Simulation summary

SrAu2 [Fd-3m], using the SrPd2 cell parameters
functional: MS-PBEl
D(E) averaged from about 0.2 eV below to about 0.2 eV above E_F: 0.573 states/eV per atom

PbZn3Se4 [P-43m]
functional: r²SCAN
average volume per atom: 26.6 Å³/atom

Ca4Cu4As2BiSb [Imm2]
functional: HSE
remark: doubtful: the cell and its end members may not have kept one structure
mixing energy relative to Ca2Cu2AsSb and Ca2Cu2AsBi in the P-6m2 structure: -0.336 meV/atom

Mn2N [P6_3/mmc]
functional: DFT-LDA
lowest zone-center optical phonon frequency (negative if imaginary): 174.0 cm⁻¹

HOF [P212121], at 2 GPa
functional: r2SCAN+D3(BJ)
average volume per atom: 8.3 Å³/atom

Ta6O [C2/m], at 5 GPa
functional: MACE-MPA-0 (machine-learned potential)
remark: without LO-TO splitting
highest optical phonon frequency at Γ: 550 cm⁻¹

Be5Co [F-43m]
functional: MACE-MPA-0 (machine-learned potential)
heat of formation: -0.21 eV per atom

Be2CdZn2S5 [R3m]
functional: GGA-PBEsol
heat of formation: -0.82 eV per atom